Computed values

SrTiO3 (perovskite, 4 f.u. cell, 1 Nb in place of Ti, 1 N in place of O), stress-free P4 cell, most stable ordering found, pseudocubic frame with a ≤ b ≤ c by LDA (remark: the same calculation in r2SCAN+rVV10 missed its lab check; functionals disagree on whether it's polar; the cell is polar, so this may be a frozen ferroelectric's response; omits the quantum motion that keeps real SrTiO3 non-polar) → soft-mode frequency along a 61 cm-1, soft-mode frequency along b 61 cm-1, soft-mode frequency along c 161 cm-1, soft-mode share of the ionic permittivity along a 0.51, soft-mode share of the ionic permittivity along b 0.51, soft-mode share of the ionic permittivity along c 0.31